At the r2SCAN level, Co2NbSi2 in I4/mmm shows a density of states within about 0.2 eV of the Fermi level of 0.440 states/eV per atom. At the HISS+SOC level, TiIr7 in Fm-3m (+1% (001) biaxial strain) shows a density of states within about 0.2 eV of the Fermi level of 0.616 states/eV per atom, an energy relative to the unstrained cell of 5.713 meV/atom and a mean in-plane stress, positive in tension of 6.522 GPa. According to r2SCAN, Ni2S in Cmcm (using the Ni2Se cell parameters) has a density of states within about 0.2 eV of the Fermi level of 0.926 states/eV per atom. At the HSE06 level, La2AuGe in Fm-3m (using the La2ZnGe cell parameters) shows a density of states within about 0.2 eV of the Fermi level of 0.978 states/eV per atom and a mean Fermi velocity of 2.698 10⁵ m/s.